Simulation summary

Task: estimate the PBE result for Ba2LaVO6 [I4/m].
Answer: formation energy -2.96 eV per atom

Q: What does PET-OMat-S (machine-learned potential) give for Mn2PBr [No. 8] (under uniaxial strain of -1% in the [100] direction) (remark: doubtful: it relaxed to a cell whose proportions differ from the given one's by over 8%)?
A: The energy relative to the unstrained cell is 0.300 meV/atom and the uniaxial stress, positive in tension is -0.543 GPa.

Task: estimate the PBE result for Mg2HfGeO6 [No. 146].
Answer: volume 10.8 Å³ per atom

Task: estimate the PBEsol result for CoPt3Ge2Si2 [No. 6] (lattice fixed to that of CoNi3Ge2Si2).
Answer: density of states within about 0.2 eV of the Fermi level 0.234 states/eV per atom

Q: What does PET-MAD-S 1.6 (machine-learned potential) give for TiV [No. 166] (remark: without LO-TO splitting)?
A: The highest zone-center phonon is 245 cm⁻¹.

Task: estimate the PBEsol result for AuAg3 [No. 65] (+1.2% shear deformation between [010] and [100]).
Answer: density of states within about 0.2 eV of the Fermi level 0.276 states/eV per atom

Q: What does PBE give for a 2D slab of NbSnSe2Te2 (+2.4% in-plane biaxial strain) (remark: doubtful)?
A: The work function is 5.02 eV.

Q: What does LDA give for Hf2WTiO8 [No. 12] (remark: doubtful)?
A: The density of states within about 0.4 eV of the Fermi level is 0.529 states/eV per atom.